DFT results

BiRhRuO6 (P42nm); DFT (r2SCAN); net moment 0.00 μB per atom
Ba2LaSe5Sn (#36); r2SCAN+rVV10; states at the Fermi level 0.064 per eV per atom
CaCdPb (#189); DFT (r2SCAN); volume 27.8 Å³ per atom
BaOSeZn (#186); DFT (r2SCAN); field gradient Vzz (Ba) 11.0 ×10²¹ V/m²; field gradient's asymmetry (Ba) 0.00; quadrupole coupling size (Ba) 62.7 MHz; highest NQR line (Ba) 31.4 MHz; field gradient Vzz (Zn) -7.18 ×10²¹ V/m²; field gradient's asymmetry (Zn) 0.00
Br8Hg2KRh (#2); r2SCAN+rVV10; electrons per atom (filled shells, Br 4p) 5.4; band centre from the valence band top (filled shells, Br 4p) -2.08 eV
Cs3RbK2I6 (C2/m); r2SCAN+rVV10; calculated least direct gap 4.42 eV; calculated band gap with spin-orbit coupling 4.11 eV
N5NpTa2 (#63); DFT (r2SCAN); nearest neighbours (Ta–N) 1.95 Å; nearest neighbours (Np–N) 2.13 Å
BiIrS (#14); DFT (r2SCAN); energy above hull 31 meV/atom; cohesive energy 4.43 eV/atom; density 11.71 g/cm³; formation energy with spin-orbit coupling -0.274 eV/atom [observed: BiIrS (pyrite type, P213): density = 12.41 g/cm³ (298 K, ordered, X-ray density)]
Ra3Rh(CN)3 (P63/m); DFT (r2SCAN); energy of formation -0.64 eV per atom
BaIn2Sr4 (#166); DFT (r2SCAN); interband ε2 (0.5 eV) 43; interband ε2 (0.75 eV) 25; interband ε2 (1 eV) 22; interband ε2 (1.25 eV) 21; interband ε2 (1.5 eV) 18; interband ε2 (2 eV) 14
C12H14N4O4Zn (C2/c); r2SCAN+rVV10; field gradient Vzz (Zn) 2.18 ×10²¹ V/m²; field gradient's asymmetry (Zn) 0.19; quadrupole coupling size (Zn) 6.43 MHz; highest NQR line (Zn) 1.92 MHz
Ge3La2Pd (#25); DFT (r2SCAN); electrons per atom (filled shells, La 5d) 2.0; band centre from the Fermi level (filled shells, La 5d) -2.42 eV; electrons per atom (filled shells, La 4f) 0.2; band centre from the Fermi level (filled shells, La 4f) -1.77 eV; electrons per atom (filled shells, Pd 4d) 9.3; band centre from the Fermi level (filled shells, Pd 4d) -3.49 eV
B4BiH3O9 (#2); r2SCAN+rVV10; mean Bader basin volume (Bi) 18.4 Å³; mean Bader basin volume (H) 1.6 Å³; mean Bader basin volume (B) 1.4 Å³; mean Bader basin volume (O) 15.4 Å³
Na2CoV2O4F6·2H2O (#14); r2SCAN+U; hole mass (along b) 3.0 m_e; hole mass (along a) 40 m_e
NaFe(TeO3)2 (Pbca); r2SCAN+U; nearest neighbours (Te–O) 1.86 Å; nearest neighbours (Fe–O) 1.95 Å; nearest neighbours (Na–O) 2.42 Å
SrAg2Sn2 (C2/m); DFT (r2SCAN); resistivity times mean free path along worst axis 19.2 ×10⁻¹⁶ Ω m²
AgNiY (#63); DFT (r2SCAN); elastic constant (C44) 30.5 GPa; elastic constant (C55) 46.9 GPa; elastic constant (C66) 32.3 GPa
C5H8N6OS2 (#2); r2SCAN+rVV10; calculated least direct gap 2.31 eV
Ir2FeAl (Fm-3m); DFT (r2SCAN); interband ε2 (0.5 eV) 8.0; interband ε2 (0.75 eV) 15; interband ε2 (1 eV) 16; interband ε2 (1.25 eV) 15; interband ε2 (1.5 eV) 16; interband ε2 (2 eV) 23
CoCuGaSc (#216); DFT (r2SCAN); energy of formation -0.35 eV per atom
Ag2Ca2Ge (#12); DFT (r2SCAN); field gradient Vzz (Ge) 4.07 ×10²¹ V/m²; field gradient's asymmetry (Ge) 1; quadrupole coupling size (Ge) 19.3 MHz; highest NQR line (Ge) 2.94 MHz
O9Ti4Tl2 (#12); DFT (r2SCAN); electron mass (along b) 0.98 m_e
Np2PuRb3S6 (#12); r2SCAN+rVV10; net moment 1.08 μB per atom
Ba4O12Pa3V (#229); DFT (r2SCAN); wavelength (dip in reflectance) 520 nm; reflectance (dip in reflectance) 11 %